Task: estimate the r²SCAN result for NdCo2In [No. 51].
Answer: 5d-projected electron count per Nd site in the occupied bands 2.4, centre of gravity of the occupied Nd 5d states with respect to the Fermi energy -2.31 eV, 3d-projected electron count per Co site in the occupied bands 7.7, centre of gravity of the occupied Co 3d states with respect to the Fermi energy -2.83 eV, 5s-projected electron count per In site in the occupied bands 1.2 and centre of gravity of the occupied In 5s states with respect to the Fermi energy -6.01 eV

Task: estimate the r²SCAN result for V3Si [I-42m].
Answer: 3d-projected electron count per V site in the occupied bands 4.0, centre of gravity of the occupied V 3d states with respect to the Fermi energy -1.59 eV, 3p-projected electron count per Si site in the occupied bands 3.2 and centre of gravity of the occupied Si 3p states with respect to the Fermi energy -3.44 eV

Task: estimate the r²SCAN result for La2Pt4SnSb3 [No. 115].
Answer: 5p-projected electron count per Sb site in the occupied bands 3.4 and centre of gravity of the occupied Sb 5p states with respect to the Fermi energy -4.20 eV

Task: estimate the r2SCAN+rVV10 result for La3CSb [No. 63].
Answer: 5d-projected electron count per La site in the occupied bands 2.1, 4f-projected electron count per La site in the occupied bands 0.2, centre of gravity of the occupied La 4f states with respect to the Fermi energy -1.50 eV, 2p-projected electron count per C site in the occupied bands 3.1, centre of gravity of the occupied C 2p states with respect to the Fermi energy -1.58 eV and 5s-projected electron count per Sb site in the occupied bands 1.5